We ran rSCAN on a neutral Li interstitial in GeSi3O8 [Cmmm] (24-atom cell) and found that its calculated widest gap near the Fermi level is 4.399 eV and its calculated gap between filled and empty levels is 0.000 eV.
We ran DFT-HSE06 on LiAuF6 [R-3] and found that its calculated widest gap near the Fermi level is 4.291 eV and its calculated gap between filled and empty levels is 4.291 eV.
We ran PBE+D3(BJ) on the neutral point defect Li_Na (site 2 of 2) in Na4LiF5 [R-3m] (30 atoms per supercell) and found that its calculated widest gap near the Fermi level is 6.452 eV and its calculated gap between filled and empty levels is 6.452 eV.
When the neutral point defect V_Y in YSc2InN4 [I4/mmm] (32 atoms per supercell) is calculated with DFT-r2SCAN, the calculated widest gap near the Fermi level is 0.657 eV and the calculated gap between filled and empty levels is 0.000 eV.
We ran DFT-HSE06 on In3AlP3Sb [Amm2] and found that its calculated widest gap near the Fermi level is 0.896 eV and its calculated gap between filled and empty levels is 0.896 eV.
When SrB4S7 [Pmn21] is calculated with r2SCAN+D3(BJ), the calculated widest gap near the Fermi level is 3.091 eV and the calculated gap between filled and empty levels is 3.091 eV.
We ran DFT-r2SCAN on WO3 [P-421m] (remark: doubtful) and found that its calculated widest gap near the Fermi level is 1.515 eV and its calculated gap between filled and empty levels is 1.515 eV. As measured, WO3 (P21/c) has a band gap of 2.8 eV (approximate).
When the point defect As_N (site 4 of 4) in In3Al2GaN6 [Cm] (1 of 24 replaced) is calculated with DFT-HSE06, the calculated widest gap near the Fermi level is 1.010 eV and the calculated gap between filled and empty levels is 1.010 eV.